First-principles data

With B3LYP-D4/C-PCM, we obtain for the intermediate in the aqueous cleavage of the Si-F bond of Si(OH)3-F by HO2⁻ (keeping its O-O bond) (3 further explicit waters, etchant at 1 mol/L, associative path; at this point: adduct) a length of the Si–F bond to the leaving group of 1.709 Å.

Calculations on the reaction Ti(CH3)2Cl2* + H* → Ti(CH3)Cl2* + CH4* on Al-terminated Al3Ti(110) with harmonic transition-state theory on RPBE//rev-vdW-DF2 yield a log10 of the site-normalized forward rate constant in s⁻¹ at unit coverages, 200 °C of 5.2, a log10 of the site-normalized forward rate constant in s⁻¹ at unit coverages, 300 °C of 6.7, a log10 of the site-normalized forward rate constant in s⁻¹ at unit coverages, 400 °C of 7.7 and a log10 kb (s⁻¹ per site, unit coverages) at 300 °C of -1.8.

With r2SCAN+rVV10, we obtain for Si2Cl6 adsorbed on amorphous Si3N4 with 4.3 NH2 and 4.3 NH per nm² (coverage 0.86 per nm², intact) (remark: not checked against measurements; one small patch, and a learned potential made the glass; the surface is metastable, as it has a lower form) an adsorption energy, negative when adsorption is favourable of -1.02 eV.

With optB88-vdW//r2SCAN+rVV10, we obtain for tricarbonyl(trimethylenemethane)ruthenium adsorbed on a full inhibitor layer of butanoic acid (bound by nPrCOOH + OH* → C4H7O2* + H2O; 3.4 per nm²) on a-SiO2 (4.1 OH/nm²) (in-plane cell area 1.45 nm²) (remark: not checked against measurements; one patch of a glass that a learned potential made; the slab has a lower form) a molecular adsorption energy, E(surface + molecule) − E(surface) − E(molecule) of -0.94 eV.

Calculations on the reaction Rh(acac)* + O* → Rh* + CH3C(O)2CHC(CH3)O* on Rh(111) (acac: acetylacetonate) with rev-vdW-DF2 (remark: this method puts whole depositions too far uphill) yield an energy of reaction with all species adsorbed separately of 1.04 eV.

Calculations on AlCl3/H:4H-SiC(000-1), with each top-layer C bonded to a single H (molecularly adsorbed at 1.02 per nm²) with CCSD(T)-corrected RPA+rSE//r2SCAN+rVV10 (remark: not checked against measurements; the cluster correction is less sure than usual; counts from the monomer, though the vapour can be largely dimers) yield an adsorption energy, negative when adsorption is favourable of -0.39 eV.

With r²SCAN, we obtain for an O atom (neighbours Ga at 1.97 Å (which has 5 O), Zn at 2.11 Å (5 O), In at 2.16 Å (5 O), In at 2.33 Å (4 O); 3.54 Å from the defect) at an O vacancy (charge 0; the missing O was bonded to 2 In, 1 Ga and 1 Zn; nearest metals In at 1.9 Å, Zn at 2.0 Å, Ga at 2.0 Å, In at 2.1 Å and Zn at 3.3 Å) in amorphous InGaZnO4 (remark: not checked against measurements; a learned potential made the glass; with the core hole its sign may differ) an initial-state oxygen 1s core-electron binding energy minus its mean value in the film without defects of 0.58 eV and an initial-state ΔBE(O 1s) vs. the same atom without the defect of 0.65 eV.

With r2SCAN+rVV10, we obtain for Si(OEt)4 adsorbed on bare rutile SnO2(110) (molecularly adsorbed at 0.78 per nm²) (remark: not checked against measurements; depends on the slab's thickness; at best metastable, as a reacted form is lower in r2SCAN+rVV10) an adsorption energy, negative when adsorption is favourable of -2.75 eV.

Calculations on CH3OH adsorbed on Si-terminated C54-TiSi2(111) with detailed balance with unit sticking on rev-vdW-DF2 (remark: this method missed its lab check on binding energies) yield a log10 of the rate constant for desorption in s⁻¹ at 200 °C of 11.9, a log10 of the rate constant for desorption in s⁻¹ at 300 °C of 12.6 and a log10 of the rate constant for desorption in s⁻¹ at 400 °C of 13.1.

With HSE06 (partly with r2SCAN force constants) + T-matrix and Boltzmann transport, we obtain for I on C's site in C [Fd-3m] (charge +1, no free-carrier scattering, 1e20 defects/cm³) (remark: the same calculation in r2SCAN missed its lab check on dopants that give free carriers; from a small supercell, whose images affect the defect strongly; the force constants are rough) a mean phonon-defect scattering rate τ⁻¹ at a frequency of 4 THz of 18 ns⁻¹, a mean phonon-defect scattering rate τ⁻¹ at a frequency of 6 THz of 1100 ns⁻¹, a mean phonon-defect scattering rate τ⁻¹ at a frequency of 8 THz of 230 ns⁻¹, a mean phonon-defect scattering rate τ⁻¹ at a frequency of 12 THz of 130 ns⁻¹, a mean phonon-defect scattering rate τ⁻¹ at a frequency of 16 THz of 160 ns⁻¹ and a mean phonon-defect scattering rate τ⁻¹ at a frequency of 24 THz of 160 ns⁻¹.

Calculations on a free pair of neutral sulfur and copper atoms (lowest-energy spin-unrestricted solution found) with scalar-relativistic r2SCAN yield a twice the total spin projection (2S_z) at 0.2 Å of 1, a twice the total spin projection (2S_z) at 0.25 Å of 1, a twice the total spin projection (2S_z) at 0.3 Å of 3, a twice the total spin projection (2S_z) at 0.35 Å of 1, a twice the total spin projection (2S_z) at 0.4 Å of 1 and a twice the total spin projection (2S_z) at 0.45 Å of 1.

Calculations on HfO2, polar orthorhombic phase (Pca21) ((111)-oriented layer strained biaxially by +1%, whole-crystal polarization flip by way of the tetragonal polymorph) with r2SCAN+rVV10 (remark: this method missed its lab check; real films switch at far lower fields) yield an intrinsic switching field from the maximum slope of the energy path, forward of 18.9 MV/cm and an intrinsic coercive field from max. dE/dP along the path, backward switching of 19.0 MV/cm.